Calculated properties

We ran GGA-PBEsol on V₃Te₄ [R-3] and found that its density of electronic states g(E) within roughly 0.4 eV on either side of the Fermi level is 0.948 states/eV per atom. When Sc₂SeTe₂ [R-3m] is calculated with sX-LDA, the calculated E_gap is 0.58 eV. We ran GGA-PBEsol on IrRh₆In [P4/mmm] (uniaxial strain ∥ [001]: +3%) and found that its density of electronic states g(E) within roughly 0.2 eV on either side of the Fermi level is 0.912 states/eV per atom, its E_strain is 9.871 meV atom⁻¹ and its uniaxial stress (+ tensile, − compressive) is 7.511 GPa. When Co3Mo2Al [P4/mmm] (on the lattice of Ti3Mo2Al) is calculated with HSE, the calculated E_gap is 0.00 eV.